When Cr₅Nb in No. 65 is calculated with HISS, the density of states within about 0.2 eV of the Fermi level is 0.409 states/eV per atom.
When GaAlHf₆N₂ in No. 38 (+0.8% uniaxial strain along [001]) is calculated with BEEF-vdW, the density of states within about 0.2 eV of the Fermi level is 0.492 states/eV per atom, the energy relative to the unstrained cell is 0.548 meV/atom and the uniaxial stress, positive in tension is 1.339 GPa.
We ran DFT (r2SCAN) on Cu₇Al in No. 10 and found that its density of states within about 0.2 eV of the Fermi level is 0.270 states/eV per atom.
We ran DFT (PBEsol) on AuNi₆Pt in No. 123 and found that its density of states within about 0.2 eV of the Fermi level is 1.596 states/eV per atom, its spin polarisation near the Fermi level is -72.33 %, its largest spin moment on one atom is 0.618 μB, its magnetocrystalline anisotropy (positive for an easy axis) is -0.078 meV/atom, its magnetocrystalline anisotropy per volume (positive for an easy axis) is -1.053 MJ/m³ and its orbital moment of the most magnetic element is 0.020 μB.
When V2TiSi2C5 in P3m1 (+0.5% biaxial strain in the (0001) plane) is calculated with DFT (PBEsol) (remark: doubtful: the average over energy may be far from the value at the Fermi level itself, and can even change the other way), the density of states within about 0.2 eV of the Fermi level is 0.462 states/eV per atom.
When BiAg₃Se₄ in No. 215 is calculated with DFT (LDA), the density of states within about 0.2 eV of the Fermi level is 0.553 states/eV per atom.
We ran r²SCAN-L on SrIrNi in Imma and found that its density of states within about 0.2 eV of the Fermi level is 0.730 states/eV per atom.
We ran DFT (PBEsol) on Au4Ga3Bi3 in P3m1 (+1% biaxial strain in the (0001) plane, other dimensions held) and found that its density of states within about 0.2 eV of the Fermi level is 0.394 states/eV per atom, its energy relative to the unstrained cell is 2.512 meV/atom and its mean in-plane stress, positive in tension is 1.706 GPa.